Computed values

We ran r2SCAN on Sc8Ru7Te2 (Pma2) and found that its density ρ is 6.79 g/cm^3, its signed distance to the hull of all other phases (positive above) is 123 meV atom⁻¹, its crystal binding energy relative to isolated atoms is 5.36 eV/atom and its total DOS at the Fermi energy is 0.53 per eV per atom. We ran r2SCAN on Er$_4$Ge$_6$Os$_7$ (Im$\bar{3}$m) and found that its density ρ is 14.22 g/cm^3, its signed distance to the hull of all other phases (positive above) is 15 meV atom⁻¹ and its total DOS at the Fermi energy is 0.88 per eV per atom. When Mg$_3$NiO$_{12}$Ti$_4$ (R$\bar{3}$) is calculated with r2SCAN, the density ρ is 4.20 g/cm^3, the signed distance to the hull of all other phases (positive above) is 0 meV atom⁻¹ and the crystal binding energy relative to isolated atoms is 6.18 eV/atom. We ran r2SCAN on BaO$_6$Ta$_2$ (Fm$\bar{3}$m) and found that its density ρ is 7.79 g/cm^3, its signed distance to the hull of all other phases (positive above) is 76 meV atom⁻¹ and its crystal binding energy relative to isolated atoms is 7.10 eV/atom. In the lab, BaO6Ta2 (hexagonal, P6/mmm) shows a density of 7.65 g/cm³ (experimental density). When Li$_2$MnO$_2$ (Ibca) is calculated with r2SCAN+U, the density ρ is 3.25 g/cm^3 and the signed distance to the hull of all other phases (positive above) is 5 meV atom⁻¹. We ran r2SCAN on NiO$_3$V (Cmcm) and found that its density ρ is 3.88 g/cm^3, its signed distance to the hull of all other phases (positive above) is 76 meV atom⁻¹ and its crystal binding energy relative to isolated atoms is 5.57 eV/atom. When Br$_2$I$_3$NaSn$_2$ (Cmcm) is calculated with r2SCAN, the density ρ is 4.06 g/cm^3, the signed distance to the hull of all other phases (positive above) is 51 meV atom⁻¹ and the crystal binding energy relative to isolated atoms is 2.61 eV/atom. When Sc$_3$ZrC$_2$NH$_2$ (R3m) is calculated with r2SCAN, the density ρ is 4.31 g/cm^3, the signed distance to the hull of all other phases (positive above) is 30 meV atom⁻¹, the crystal binding energy relative to isolated atoms is 5.81 eV/atom and the total DOS at the Fermi energy is 0.13 per eV per atom. When BeN$_2$O$_4$W (P6$_3$mc) is calculated with r2SCAN+rVV10, the density ρ is 3.97 g/cm^3, the signed distance to the hull of all other phases (positive above) is 48 meV atom⁻¹ and the crystal binding energy relative to isolated atoms is 6.04 eV/atom. When BeNiP (Pnma) is calculated with r2SCAN, the density ρ is 4.70 g/cm^3, the signed distance to the hull of all other phases (positive above) is 287 meV atom⁻¹, the crystal binding energy relative to isolated atoms is 4.10 eV/atom and the total DOS at the Fermi energy is 0.60 per eV per atom. When Rb2Zr2S3 (R-3m) is calculated with rev-vdW-DF2, the density ρ is 4.00 g/cm^3, the signed distance to the hull of all other phases (positive above) is 141 meV atom⁻¹ and the total DOS at the Fermi energy is 0.36 per eV per atom. We ran r2SCAN on Ba$_2$HfO$_4$ (I4/mmm) and found that its density ρ is 7.34 g/cm^3 and its crystal binding energy relative to isolated atoms is 6.54 eV/atom.